{"formula": "SnTa₂Se₄", "sg": "No. 44", "xc": "r2SCAN+rVV10", "net magnetic moment [μB per atom]": 0.00}